Computed values

TiAlN2 (space group No. 141), He in an interstitial position (He_i), most stable site, He next to 2 Ti and 4 N and 2 Al | r²SCAN | shortest He-Ti interatomic distance: 1.81 Å | shortest He-N interatomic distance: 1.90 Å | shortest He-Al interatomic distance: 2.01 Å | d(He–nearest ideal Ti site): 1.71 Å